Calculated properties

crystal; symmetry; method; cell volume per atom [Å3/atom]
orthorhombic vanadium triiodide; Fddd; r²SCAN+rVV10; 34.9